compound; symmetry; case; functional; carbon-13 contact hyperfine coupling [MHz]; ¹³C anisotropic hyperfine parameter b (A∥ = a + 2b) [MHz]; spin-up minus spin-down electron count in the atom's Voronoi cell [electrons]; l = 0 projected spin population in the atom's PAW sphere [electrons]; PAW-sphere p spin population of the atom [electrons]
4H-SiC; P63mc; Ge on Si's site next to a vacancy of C, 4H polytype, charge -1, spin 1/2, on the hexagonal site of C and the hexagonal site of Si, about C1 symmetry, nucleus: C with 4 Si at 1.88 to 1.91 Å, 1.91 Å from the atom with the most spin; HSE06; 47.1; 4.79; 0.060; 0.007; 0.024